Computed values

Task: estimate the LDA result for the neutral point defect Bi_I in a sheet of Bi2O2BrI (24-atom cell) (remark: doubtful: the moment doesn't fit the electron count, so bands are partly filled on this k-mesh).
Answer: net spin magnetisation per cell 0.667 μ_B and largest on-site spin moment 0.302 μ_B